Simulation summary

- SnSSe in Cc, #9, uniaxial ε_[010] = +1.6%, ε⊥ = 0: PBE effective mass of electrons 0.35 mₑ
- Sn3SiO8 in C2/m, #12, biaxial ε∥ = +0.5%, (001) plane: r2SCAN hole effective mass (harmonic mean over directions) 1.505 mₑ, strain energy Es 0.470 meV/atom, direction-averaged in-plane stress σip (positive for tension) 1.665 GPa
- Cu4Pt in R-3m, #166: PET-OMat-S (machine-learned potential) compression modulus 160 GPa
- LaSrRbTeO6 in F-43m, #216: HSE06@PBE calculated electronic band gap 4.84 eV
- PdTeSe in P3m1, #156, biaxial ε∥ = -1.5%, (0001) plane: PBE+D3(BJ) strain component in the direction normal to (0001) 1.782 %
- Mg6SSe5 in Cm, #8: PET-OMAD-S (machine-learned potential) frequency of the lowest Γ-point optical mode (negative values denote imaginary frequencies) 44.12 1/cm
- MgSnO2 in P4mm: PBEsol (remark: doubtful: it includes the strain energy of another functional's geometry) formation energy per atom -1.81 eV/atom
- TiPt3Si3Ge in Pm: PBEsol D(E) averaged from about 0.2 eV below to about 0.2 eV above EF 0.552 states/eV per atom